Formula & Symmetry & System & Functional & Remark & Result \\
\hline
bare Ru(0001) & - & bis(cyclopentadienyl)dihydridomolybdenum adsorbed, 1.01 nm² cell & transition-state theory on optB88-vdW//r2SCAN+rVV10 & not checked against measurements; crowded by its periodic images; the adsorbed molecule has a nearly broken bond & Arrhenius activation energy Ea,des for desorption of the intact molecule, T = 250 °C 3.70 eV; base-10 logarithm of the rate constant for desorption of the intact molecule in s⁻¹ at 150 °C -26.0; base-10 logarithm of the rate constant for desorption of the intact molecule in s⁻¹ at 250 °C -17.6; base-10 logarithm of the rate constant for desorption of the intact molecule in s⁻¹ at 350 °C -11.9; base-10 logarithm of the rate constant for desorption of the intact molecule in s⁻¹ at 450 °C -7.8 \\
gaseous Mg(OH)⁺ & - & singlet, cation of: hydroxomagnesium & ωB97X-D3(BJ) & - & harmonic normal-mode frequency no. 1 of 4 counted from the lowest 102 cm^-1; harmonic normal-mode frequency no. 2 of 4 counted from the lowest 129 cm^-1; harmonic normal-mode frequency no. 3 of 4 counted from the lowest 911 cm^-1; harmonic normal-mode frequency no. 4 of 4 counted from the lowest 4034 cm^-1 \\
CH3C(C)CH on Si-terminated TaSi2(10-12) & - & - & RPBE//rev-vdW-DF2 & the same calculation in rev-vdW-DF2 missed its lab check & ΔE_form (ref. CH4(g) and H2(g)) 4.36 eV \\
iridium(IV) oxide (IrO2) & P4_2/mnm & H bound to the Ir vacancy, H in 1-fold O coordination & r2SCAN & - & nearest H–O separation 0.98 Å; shortest distance from H to the ideal lattice position of a remaining O atom 0.96 Å; distance from H to the nearest Ir vacancy 1.1 Å \\
the aqueous cleavage of the Si-F bond of Si(OH)2F-F by OH⁻ & - & 3 further explicit waters, etchant at 1 mol/L, associative path & ωB97M-V/C-PCM//B3LYP-D4 & this method missed its lab check & ΔG(separated reactants → reactant complex) at 25 °C -42.0 kJ/mol; G(TS1) − G(separated reactants) for Si–O bond formation with H transfer at 25 °C 9.4 kJ/mol; free energy ΔG of the reaction intermediate referenced to infinitely separated reactants (adduct, 25 °C) -60.6 kJ/mol; Gibbs energy at 25 °C of the second transition state, where the silicon–fluorine bond breaks, referenced to infinitely separated reactants -38.9 kJ/mol; Gibbs free energy of the product complex relative to the separated reactants at 25 °C -58.9 kJ/mol \\
one adsorbed Ru atom on the bare (110) surface of GaAs & - & incl. any reaction with the surface & rev-vdW-DF2 & the same calculation in r2SCAN+rVV10 missed its lab check; it reacts with the surface, and a lower structure may well be missing & binding energy relative to the free atom (positive = bound) 4.76 eV \\
reaction Ni(iPr-dad)2* + O* → Ni(CH3CH(CH3)NCHCHNC(CH3)CH3)(iPr-dad)* + OH* on Ni(111) & - & iPr-dad: 1,4-diisopropyl-1,4-diazabutadiene & rev-vdW-DF2 & this method missed its lab check; a lower minimum lies just before the saddle & activation energy relative to the separately adsorbed reactants 0.11 eV \\
low-density amorphous InGaZnO4 (4.75 g/cm³) & - & O atom (neighbours Ga at 1.86 Å (which has 3 O), Zn at 2.01 Å (4 O), In at 2.22 Å (5 O); 3.04 Å from the defect) at an O vacancy (charge +1; the missing O was bonded to 2 In and 1 Ga; nearest metals Ga at 1.8 Å, In at 2.3 Å, In at 2.6 Å, Zn at 2.7 Å and Ga at 3.1 Å) & r2SCAN & a learned potential made the glass; this form is never the stable one in HSE06 & spin-up minus spin-down s-electron count in the atomic PAW sphere 0.005 electrons; p-electron spin moment of the atom within its PAW sphere 0.062 electrons \\
gaseous GeMe3Cl & - & name: chlorotrimethylgermane & ωB97M-V without VV10//ωB97X-D3(BJ) & - & μ_tot 2.87 D \\
gas-phase reaction TiCp2(NH2)2 → TiCp2(NH2) + NH2 & - & - & a collision-limit estimate on r2SCAN-D4//PBE0-D3(BJ) & not checked against measurements & upper limit of log10 k∞ (k∞ in s⁻¹) at 200 °C -6.6; upper limit of log10 k∞ (k∞ in s⁻¹) at 300 °C -2.3; upper limit of log10 k∞ (k∞ in s⁻¹) at 400 °C 0.7 \\
metallic silver (Ag) & Fm-3m & Be replacing Ag at the peak of the γ-surface path for a 1/6[11-2] displacement on (111) & PBEsol on r2SCAN geometries & not checked against measurements & ΔE_seg (site adjacent to the fault plane, nearest position, negative = segregation favored) -0.031 eV \\
Lu2Ir3Si5 & Ibam & r2SCAN-optimized geometry with lattice parameters c < a < b & HSE06 & - & ballistic conductance per unit area across the (001) plane 0.287 ×10¹⁵ S/m²; ballistic conductance per unit area across the (100) plane 0.225 ×10¹⁵ S/m²; ballistic conductance per unit area across the (010) plane 0.251 ×10¹⁵ S/m²; ballistic conductance per unit area across the (110) plane 0.249 ×10¹⁵ S/m²; ballistic conductance per unit area across the (101) plane 0.279 ×10¹⁵ S/m²; ballistic conductance per unit area across the (011) plane 0.277 ×10¹⁵ S/m² \\
transition state of the gas-phase silylation SiH2Cl2 + SiH2Cl2 → SiHCl2SiHCl2 + H2 & - & S = 0 pathway & ωB97X-D3(BJ) & - & Si-H distance (shorter breaking bond) 1.64 Å; Si-H Mayer bond order (shorter breaking bond) 0.53; Si-H distance (longer breaking bond) 1.82 Å; Si-H Mayer bond order (longer breaking bond) 0.28; length of the forming Si–Si bond 2.59 Å; Si-Si Mayer bond order (forming bond) 0.51 \\
initially unpassivated platinum (111) surface with oxygen adsorbed to an areal density of 3.7 atoms/nm² & - & removal of one surface atom as Pt(g), surface unit cell of 0.80 nm² & rev-vdW-DF2//r2SCAN+rVV10 & not checked against measurements; an upper bound & energy of removal at the most favourable site found, using surface ligands where any are needed 6.73 eV \\
fluorinated wurtzite ZnO(10-10), with 11.9 F per nm² & - & ligand transfer F* + AlCl(CH3)2 → Cl* + AlF(CH3)2, which hands Cl to a top Zn atom (originally bonded to 4 F and 1 O), 1.34 nm² cell & r2SCAN+rVV10 & the surface is metastable, as it has a lower form & Cl-Zn separation at the saddle point (bond formed in the reaction) 2.33 Å; Al-F separation at the saddle point (bond formed in the reaction) 1.73 Å; r(Al-Cl) at the TS, bond broken 2.86 Å; r(F-Zn) at the TS, bond broken 2.22 Å; minimum possible magnitude of the TS imaginary frequency 54 cm^-1 \\
N at the Σ17 (530)[001] symmetric tilt grain boundary in bcc Mo & - & interstitial, 3.46 solute atoms per nm² & r2SCAN + Landauer transport & this method missed its lab check on pure metals' clean boundaries; may not be converged & additional specific resistance due to the solute 0.112 fΩ m²; area-specific resistance 0.973 fΩ m²; average electron reflection coefficient 53.8 %; Landauer conductance divided by cross-sectional area 0.5536 ×10¹⁵ S/m² \\
beta-trisilicon tetranitride & - & carbon substituting for nitrogen paired with carbon substituting for silicon, charge +2, spin 1/2, on the N site with 3 Si at a mean 1.73 Å, about Cs symmetry, nucleus: Si with 4 N at 1.71 to 1.74 Å, 2.78 Å from the atom with the most spin, mean of 2 alike & HSE06 & the isotropic part lacks core polarization & weakest principal silicon-29 hyperfine coupling -64.1 MHz; intermediate-magnitude principal value of the ²⁹Si hyperfine tensor -64.4 MHz; ²⁹Si HF tensor principal value Aii (largest in magnitude) -79.3 MHz \\
Si-doped polar orthorhombic Hf0.5Zr0.5O2 (Pca2₁) with Si on 3.12% of cation sites & - & unstressed, one Zr16Hf15SiO64 SQS, uniform polarization inversion, SA-type oxygen displacement across the cation planes, Pbcm structure on the path & LDA & not checked against measurements & ferroelectric switching barrier 153.6 meV per formula unit; energy offset of the reversed-polarization state from the starting state, without dopant migration 1.0 meV per formula unit; ferroelectric polarization Ps along c, half of the total reversal 2P_s 71.0 μC/cm2 \\
α-quartz SiO2(0001) with 9.7 geminal silanols per nm² & - & band of the Si-O stretch of OH bonded to Si (mixed with the motion of the slab's own bonds; the lower in wavenumber of 2 such; one mode per cell), 1.4 nm² cell & PBEsol & not checked against measurements; less sure, as it couples to atoms that were held; rough, from few k-points & sum of the two in-plane components of the infrared intensity per cell 1200 km/mol \\
Ge-O bond breaking by OH⁻(aq) in GeO2 modeled as a Ge(OH)F2-OGe(OH)3 cluster & - & associative pathway, 3 additional explicit waters, etchant concentration 1 mol/L & ωB97M-V/C-PCM//B3LYP-D4 & this method missed its lab check; the change with temperature is unreliable & log₁₀(k_TST/s⁻¹) per bond (80 °C, [etchant] = 1 M) 3.8 \\
In-Ga-Zn oxide (amorphous, 1:1:4 metal atomic ratio) & - & O atom (bonded to 1 Ga and 2 Zn at 1.85 to 1.90 Å), melt-quench model no. 3, without defects & r2SCAN with semicore states & such values missed their lab check; a learned potential made the glass & oxygen-17 quadrupolar coupling C_Q 3.90 MHz \\
CH2* on Al/Sc-terminated Al3Sc(111) & - & - & RPBE//rev-vdW-DF2 & the same calculation in rev-vdW-DF2 missed its lab check & ΔE_form (ref. CH4(g) and H2(g)) 0.85 eV \\
dissociative electron attachment to gas-phase Mn(CO)5 producing Mn(CO)4⁻ and CO & - & - & r2SCAN-D4//ωB97X-D3(BJ) & not checked against measurements & thermochemical reaction threshold ΔE(0 K) -0.46 eV \\
P-doped SiGe (F-43m, 7.3×10²⁰ cm⁻³, 3.12% of Si sites substituted) & - & ordered alloy, periodic dopants in charge state q = 0, undoped lattice parameters from r2SCAN, w/o SOC & HSE06 on r2SCAN geometries & not checked against measurements & Fermi level referenced to the CBM in the charged, jellium-compensated undoped cell with as many conduction electrons 0.244 eV \\
zinc-blende AlAs & F-43m & Au on Al's site & DD-RSH-CAM & - & zero-phonon line for electron capture in charge state 0 1.34 eV; reorganisation energy λ for electron capture by a centre of charge 0 0.21 eV; mean energy of the phonons coupled to electron capture by a center of charge 0 34 meV; S (Huang–Rhys, lower bound) for e⁻ capture at q = 0 6.2; classical barrier height Eb for radiationless electron capture at defect charge 0 1.51 eV; PL band maximum ħω_max for radiative capture of a CBM electron in charge state 0 1.13 eV \\
atomic Cl adsorbed on amorphous Al2O3 with 7.2 F per nm² & - & 0.90/nm² coverage & r2SCAN+rVV10 & one small patch, and a learned potential made the glass; the surface is metastable, as it has a lower form; a bond of the surface opens & total Bader charge summed over the adsorbate atoms, net of nuclear charge -0.82 e; vacuum level shift ΔE_vac due to adsorption 0.39 eV; size of the Hirshfeld-partitioned spin moment on the adsorbed species 0.00 μ_B \\
amorphous Ga-Zn oxide (Ga:Zn = 1:1) & - & Zn atom (bonded to 4 O and 1 H; to 4 O without the defect; 1.89 Å from the defect) at interstitial H (charge -1; as H on metal; nearest metals Zn at 1.7 Å, Zn at 1.9 Å, Ga at 2.4 Å, Ga at 3.2 Å and Zn at 3.3 Å) & r2SCAN & such values missed their lab check; a learned potential made the glass; usually not the lowest form at this charge & zinc-67 quadrupolar coupling C_Q -16.2 MHz; asymmetry parameter η of the electric field gradient tensor 0.81 \\
bare Rh(111) & - & Si atom (bonded to N and 3 C; one of 2 alike) of intact adsorbed SiMe3(NHSiMe3), coverage 1.01 per nm² & r2SCAN on r2SCAN+rVV10 geometries & at best metastable, as a reacted form is lower & ground-state partial charge on Si from Bader analysis 2.88 e; q_Bader(Si) with the core hole (hole charge included) 2.16 e; adsorbate Bader electron gain in the core-hole state (overstates charge transfer) 0.35; difference between the highest and lowest initial-state Si 2p3/2 shifts of like atoms 0.16 eV \\
amorphous Ga2O3 & - & Ga atom (bonded to 4 O; 3.66 Å from the defect) at an O vacancy (charge 0; the missing O was bonded to 3 Ga; nearest metals Ga at 1.4 Å, Ga at 1.6 Å, Ga at 2.1 Å, Ga at 3.0 Å and Ga at 3.4 Å) & r2SCAN & such values missed their lab check; a learned potential made the glass & gallium-71 quadrupolar coupling C_Q -11.6 MHz; asymmetry parameter η of the electric field gradient tensor 0.82 \\
gas-phase EI fragmentation pathway ScOF + e⁻ → ScO + F⁺ + 2e⁻ & - & - & r2SCAN-D4//ωB97X-D3(BJ) & not checked against measurements & thermochemical reaction threshold ΔE(0 K) 23.63 eV \\
reaction Ir(cyclo[CCH2CH2CHCHCH2CH2CH])* → Ir* + cyclo[CCH2CH2CHCHCH2CH2CH]* on Ir(111) precovered with 3.9 O per nm² & - & 1.03 nm² surface supercell & RPBE//rev-vdW-DF2 & the saddle has no imaginary mode on a rigid slab; the layer rearranges into a higher form than its reference, and a lower one may exist; the barrier may be too low, as DFT didn't follow the whole path; DFT didn't follow the whole path & reaction barrier measured from the adsorbed reactant 2.06 eV; reverse reaction barrier with respect to separately adsorbed products 1.10 eV; ΔEa,app (covered − clean), with gas-phase reference states 0.47 eV \\
silicon replacing one nickel atom 1.7 Å beneath the NiSi(111) surface terminated by nickel and silicon & - & crystal axes b, a, c in order of increasing length & RPBE on rescaled rev-vdW-DF2 geometries & the same calculation in rev-vdW-DF2 missed its lab check on pure metals; metastable, as the impurity lies lower away from the site & incorporation energy of Si in place of Ni with respect to crystalline Si and ferromagnetic crystalline Ni 1.92 eV; energy of the impurity at this site relative to the same kind of site 4.0 Å deep (negative means more stable here) -0.35 eV \\